Simulation summary

crystal  system  method  remark  result
gaseous GaMe(NCO)⁻  singlet, anion of: (isocyanato)(methyl)gallium  ωB97X-D3(BJ)  -  centre-to-ligand Ga–C distance 2.073 Å; Ga-N internuclear distance 2.056 Å; C–Ga–N valence angle 93 °
gaseous GaEt3(NCMe)  NCMe: acetonitrile  PBE0-D3(BJ)  -  d_Ga-C (central atom-ligand bond) 1.987 Å; d_Ga-N (central atom-ligand bond) 2.229 Å; intrinsic atomic orbital (IAO) charge of the central Ga atom 0.78 e; Bader charge of the central Ga atom 1.35 e
gaseous GaMeBr  name: bromo(methyl)gallium  ωB97X-D3(BJ)  -  Ga-C internuclear distance 1.994 Å; Ga-Br internuclear distance 2.320 Å; Br–Ga–C valence angle 115 °
gaseous GaMe2(NC4H8)  NC4H8: pyrrolidino  PBE0-D3(BJ)  -  d_Ga-C (central atom-ligand bond) 1.955 Å; d_Ga-N (central atom-ligand bond) 1.820 Å; intrinsic atomic orbital (IAO) charge of the central Ga atom 0.90 e; Bader charge of the central Ga atom 1.40 e
gaseous GaMe(NH2)2⁻  doublet, anion of: diamido(methyl)gallium  ωB97X-D3(BJ)  the ion is at best metastable  Ga-C internuclear distance 2.013 Å; centre-to-ligand Ga–N distance 1.922 Å; smallest angle between Ga–C and Ga–N bonds at the same Ga atom 112 °; maximum C–Ga–N valence angle 113 °; N-Ga-N bond angle 109 °
reactant complex (RC) of the protolysis Ga(CH3)3(g) + H2O2(g) → Ga(CH3)2(OOH)(g) + CH4(g)  singlet state  ωB97X-D3(BJ)  -  Ga–C distance (bond broken in the reaction) 2.00 Å; MBO(Ga–C) for the bond broken during the reaction 0.96; H–O distance (bond broken in the reaction) 0.98 Å; MBO(H–O) for the bond broken during the reaction 0.95; Ga-O bond distance (bond that forms during the reaction) 2.26 Å; bond order (Mayer) of the Ga–O bond formed on going from reactants to products 0.26
gaseous GaMe(SH)⁻  singlet, anion of: methyl(sulfanyl)gallium  ωB97X-D3(BJ)  -  Ga-C internuclear distance 2.082 Å; Ga-S internuclear distance 2.397 Å; C–Ga–S valence angle 92 °
gaseous GaMe2(SH)  -  PBE0-D3(BJ)  -  d_Ga-C (central atom-ligand bond) 1.952 Å; d_Ga-S (central atom-ligand bond) 2.211 Å; intrinsic atomic orbital (IAO) charge of the central Ga atom 0.81 e; Bader charge of the central Ga atom 1.30 e
gaseous GaMe2(NCO)  -  PBE0-D3(BJ)  -  d_Ga-C (central atom-ligand bond) 1.938 Å; d_Ga-N (central atom-ligand bond) 1.858 Å; intrinsic atomic orbital (IAO) charge of the central Ga atom 1.03 e; Bader charge of the central Ga atom 1.46 e
the product complex of the gas-phase ligand exchange Ga(CH3)3 + AlH(CH3)2 → GaH(CH3)2 + Al(CH3)3  singlet  ωB97X-D3(BJ)  -  Ga–C distance (bond broken in the reaction) 3.82 Å; MBO(Ga–C) for the bond broken during the reaction 0.00; Al–H distance (bond broken in the reaction) 1.74 Å; MBO(Al–H) for the bond broken during the reaction 0.46; Ga-H bond distance (bond that forms during the reaction) 1.73 Å; bond order (Mayer) of the Ga–H bond formed on going from reactants to products 0.45
TS of the ligand exchange Ga(CH3)3(g) + TiCl4(g) → Ga(CH3)2Cl(g) + Ti(CH3)Cl3(g)  step 2 of the 2-step singlet mechanism  ωB97X-D3(BJ)  -  Ga–C distance (bond broken in the reaction) 2.65 Å; MBO(Ga–C) for the bond broken during the reaction 0.14; Ti–Cl distance (bond broken in the reaction) 2.59 Å; MBO(Ti–Cl) for the bond broken during the reaction 0.48; Ga-Cl bond distance (bond that forms during the reaction) 2.25 Å; bond order (Mayer) of the Ga–Cl bond formed on going from reactants to products 0.72
gaseous GaMe2(NSi2H6)⁻  doublet, anion of: (disilylamido)dimethylgallium  ωB97X-D3(BJ)  -  centre-to-ligand Ga–C distance 2.027 Å; Ga-N internuclear distance 1.998 Å; C-Ga-C bond angle 112 °; C–Ga–N valence angle 106 °
gaseous GaMe2(NH2)⁻  doublet, anion of: amidodimethylgallium  ωB97X-D3(BJ)  the ion is at best metastable  centre-to-ligand Ga–C distance 2.026 Å; Ga-N internuclear distance 1.935 Å; C-Ga-C bond angle 114 °; C–Ga–N valence angle 109 °
gaseous [Ga(vinyl)Cl2]2  -  PBE0-D3(BJ)  -  d_Ga-C (central atom-ligand bond) 1.919 Å; min. d(Ga-Cl) (central atom–ligand) 2.134 Å; max. Ga-Cl bond length (central atom to ligand) 2.340 Å; intrinsic atomic orbital (IAO) charge of the central Ga atom 0.76 e; Bader charge of the central Ga atom 1.53 e; distance between the two central atoms 3.317 Å
product complex (PC) for the ligand exchange Ga(CH3)3(g) + AlH3(g) → GaH(CH3)2(g) + AlH2(CH3)(g)  singlet state  ωB97X-D3(BJ)  -  Ga–C distance (bond broken in the reaction) 3.90 Å; MBO(Ga–C) for the bond broken during the reaction 0.00; Al–H distance (bond broken in the reaction) 1.74 Å; MBO(Al–H) for the bond broken during the reaction 0.50; Ga-H bond distance (bond that forms during the reaction) 1.76 Å; bond order (Mayer) of the Ga–H bond formed on going from reactants to products 0.43
the transition state of the gas-phase protolysis Ga(CH3)3 + HCl → Ga(CH3)2Cl + CH4  singlet path  ωB97X-D3(BJ)  -  distance between the Ga and C atoms of the bond being broken 2.10 Å; MBO of the breaking Ga–C bond 0.71; distance between the H and Cl atoms of the bond being broken 1.46 Å; MBO of the breaking H–Cl bond 0.60; incipient Ga–Cl bond distance 2.58 Å; Mayer bond order (MBO) of the Ga–Cl bond being formed 0.36
gaseous GaMe(SMe)⁻  singlet, anion of: (methanethiolato)(methyl)gallium  ωB97X-D3(BJ)  -  centre-to-ligand Ga–C distance 2.082 Å; Ga-S internuclear distance 2.361 Å; C–Ga–S valence angle 93 °